Simulation summary

[PBE] rhombohedral ordered Sn₀.₅Ge₀.₅Se₀.₅Te₀.₅ (R3m, No. 160), (112̄0) facet, 6.4 Å thick film: surface energy σ = 0.3 J m⁻²